Simulation summary

Within r²SCAN on HSE06 geometries, Te on the O site in beta-Ga₂O₃ (charge +1, spin 1/2, on the O site with 3 Ga at a mean 1.91 Å, about Cs symmetry, nucleus: Ga with 5 O at 1.90 to 2.14 Å and 1 Te at 2.53 Å, 2.53 Å from the atom with the most spin, mean of 2 alike) (remark: this charge is never the stable one) is found to have a ⁶⁹Ga quadrupole coupling constant of -20.7 MHz and a N↑ − N↓ in the atom's Voronoi cell of 0.016 electrons.